{"compound": "tetragonal ordered Pt2Si0.75Ge0.25", "space_group": "P4/mmm, tetragonal", "method": "PET-OMAD-S (machine-learned potential)", "formation energy per atom [eV per atom]": -0.66}
{"compound": "orthorhombic ordered Zr0.5Ti0.5Si(1 0 0) surface", "space_group": "Pmn2_1, orthorhombic", "system": "9.2 Å thick film", "method": "PBEsol", "D(E) averaged from about 0.2 eV below to about 0.2 eV above E_F [states/eV per atom]": 0.538}
{"compound": "Cd2Zn2Se3Te", "space_group": "Cm", "method": "PBE+D3", "remark": "doubtful: it includes the strain energy of another functional's geometry", "formation energy per atom [eV per atom]": -0.56}
{"compound": "trigonal ordered Mg0.25Zn0.75O", "space_group": "P3m1, trigonal", "system": "Cl dopant on an O site (site 4 of 4), 1 of 16 replaced", "method": "PBEsol", "substitution energy [eV]": 2.60}
{"compound": "trigonal CuNiCo", "space_group": "P3m1, trigonal", "method": "EAM (force field)", "arithmetic mean of the Voigt and Reuss shear moduli [GPa]": 70.31, "Hill-averaged Young's modulus [GPa]": 183.2, "C11 [GPa]": 275.9, "C12 [GPa]": 108.6, "C13 [GPa]": 82.74, "C33 [GPa]": 291.1}
{"compound": "collapsed tetragonal Ca122", "method": "LDA", "D(E) averaged from about 0.2 eV below to about 0.2 eV above E_F [states/eV per atom]": 0.481}
{"compound": "hexagonal ScBa2CAs(11-20) surface", "space_group": "P-6m2, hexagonal", "system": "6.3 Å thick film", "method": "PBE", "⟨d_NN⟩ [Å]": 2.731, "geometric slab thickness excluding atomic radii [Å]": 4.983, "minimum nearest-neighbour distance [Å]": 2.078}
{"compound": "monoclinic In2CaSi2", "space_group": "P2, monoclinic", "system": "Sb dopant on a Si site (5-fold site), 1 of 12 replaced", "method": "SevenNet-l3i5 (machine-learned potential)", "substitution energy [eV]": -0.75}
{"compound": "tetragonal CuNiMn2Sb2", "space_group": "P-4m2, tetragonal", "method": "PBE", "D(E) averaged from about 0.4 eV below to about 0.4 eV above E_F [states/eV per atom]": 0.367, "spin polarisation of the electronic states near the Fermi level [%]": -0.78, "largest on-site spin moment [Bohr magnetons]": 3.756}
{"compound": "orthorhombic titanium aluminide(1 1 0) surface", "space_group": "Pmmm, orthorhombic", "system": "4.7 Å thick film", "method": "PBEsol", "WF [eV]": 4.18}
{"compound": "orthorhombic WTiSi4", "space_group": "F222, orthorhombic", "method": "optB86b-vdW", "D(E) averaged from about 0.4 eV below to about 0.4 eV above E_F [states/eV per atom]": 0.350}
{"compound": "trigonal ordered Ge2.5Si0.5C", "space_group": "P3m1, trigonal", "system": "Ga dopant on a Ge site (next to 3 Ge and 1 Si), 1 of 20 replaced", "method": "GFN1-xTB (tight binding)", "D(E) averaged from about 0.4 eV below to about 0.4 eV above E_F [states/eV per atom]": 0.132}